First-principles data

Crystal & Case & Theory & Remark & Result \\
\hline
formation of HCl and Si(OH)(SiH$_{3}$)$_{3}$ from H$_{2}$O and SiCl(SiH$_{3}$)$_{3}$ in aqueous solution & undissociated molecules at 1 mol/L in pure water, no explicit solvent & ωB97M-V/SMD//B3LYP-D4 & checked against only a few measurements & Gibbs free energy of reaction at 25 °C 22.1 kJ/mol; electronic energy change of the reaction 36.6 kJ/mol \\
the aqueous reaction H2O + GeH(GeH3)(SiH3)2 → GeH4 + GeH(OH)(SiH3)2 & undissociated molecules at 1 mol/L in pure water, no explicit solvent & ωB97M-V/C-PCM//B3LYP-D4 & checked against only a few measurements & Gibbs free energy of reaction at 25 °C 19.9 kJ/mol \\
formation of GeH$_{2}$Cl(GeH$_{3}$) and GeH$_{4}$ from HCl and GeH$_{2}$(GeH$_{3}$)$_{2}$ in aqueous solution & undissociated molecules at 1 mol/L in pure water, no explicit solvent & PBE0-D3(BJ)/SMD//B3LYP-D4 & checked against only a few measurements & Gibbs free energy of reaction at 25 °C -36.9 kJ/mol \\
reaction of Sn(OH)$_{2}$(CH$_{3}$)(OSn(OH)$_{2}$(CH$_{3}$)) with NH$_{3}$ in water to yield Sn(OH)$_{2}$(CH$_{3}$)(NH$_{2}$) and Sn(OH)$_{3}$(CH$_{3}$) & undissociated molecules at 1 mol/L in pure water, no explicit solvent & ωB97M-V/SMD//B3LYP-D4 & checked against only a few measurements & Gibbs free energy of reaction at 25 °C 19.4 kJ/mol; electronic energy change of the reaction 45.8 kJ/mol \\
the aqueous reaction H2O2 + InCl2(AsH2)(H2O) → H2O + InCl2(OAsH2)(H2O) & undissociated molecules at 1 mol/L in pure water, no explicit solvent & ωB97M-V/SMD//B3LYP-D4 & checked against only a few measurements & Gibbs free energy of reaction at 25 °C -260.7 kJ/mol; electronic energy change of the reaction -270.8 kJ/mol \\
formation of SiH$_{2}$F(NH$_{2}$) and SiH$_{3}$(NH$_{2}$) from HF and SiH$_{2}$(NH$_{2}$)(NHSiH$_{3}$) in aqueous solution & undissociated molecules at 1 mol/L in pure water, no explicit solvent & LC-ωPBE-D3(BJ)/SMD//B3LYP-D4 & checked against only a few measurements; the continuum hydrates HF too weakly & Gibbs free energy of reaction at 25 °C -75.0 kJ/mol \\
aqueous reaction H2O2 + H12Si6 (SMILES [SiH2]1[SiH2][SiH2][SiH2][SiH2][SiH2]1) → H2O + H12OSi6 (SMILES O1[SiH2][SiH2][SiH2][SiH2][SiH2][SiH2]1) & undissociated molecules at 1 mol/L in pure water, no explicit solvent & ωB97M-V/SMD//B3LYP-D4 & checked against only a few measurements & Gibbs free energy of reaction at 25 °C -477.0 kJ/mol; electronic energy change of the reaction -492.2 kJ/mol \\
the aqueous reaction Si(OH)3(C≡CH) + H2O → C2H2 + Si(OH)4 & undissociated molecules at 1 mol/L in pure water, no explicit solvent & ωB97M-V/SMD//B3LYP-D4 & checked against only a few measurements & Gibbs free energy of reaction at 25 °C -68.8 kJ/mol; electronic energy change of the reaction -62.6 kJ/mol \\
formation of H$_{2}$O and GeF(OH)$_{3}$ from HF and Ge(OH)$_{4}$ in aqueous solution & undissociated molecules at 1 mol/L in pure water, no explicit solvent & PBE0-D3(BJ)/SMD//B3LYP-D4 & checked against only a few measurements; the continuum hydrates HF too weakly & Gibbs free energy of reaction at 25 °C -20.6 kJ/mol \\
transformation of Si(OH)$_{2}$(CH$_{3}$)$_{2}$ + H$_{3}$PO$_{4}$ into Si(OH)(CH$_{3}$)$_{2}$(OP(O)(OH)$_{2}$) + H$_{2}$O with H2O as the solvent & undissociated molecules at 1 mol/L in pure water, no explicit solvent & LC-ωPBE-D3(BJ)/SMD//B3LYP-D4 & checked against only a few measurements & Gibbs free energy of reaction at 25 °C -5.0 kJ/mol \\
formation of HCl and SiH$_{3}$F from HF and SiH$_{3}$Cl in aqueous solution & undissociated molecules at 1 mol/L in pure water, no explicit solvent & ωB97M-V/SMD//B3LYP-D4 & checked against only a few measurements; the continuum hydrates HF too weakly & Gibbs free energy of reaction at 25 °C -26.6 kJ/mol; electronic energy change of the reaction -22.4 kJ/mol \\
formation of CH$_{3}$COOH and Si(OH)(NH$_{2}$)$_{3}$ from CH$_{3}$C(O)OOH and SiH(NH$_{2}$)$_{3}$ in aqueous solution & undissociated molecules at 1 mol/L in pure water, no explicit solvent & ωB97M-V/SMD//B3LYP-D4 & checked against only a few measurements & Gibbs free energy of reaction at 25 °C -449.9 kJ/mol; electronic energy change of the reaction -460.0 kJ/mol \\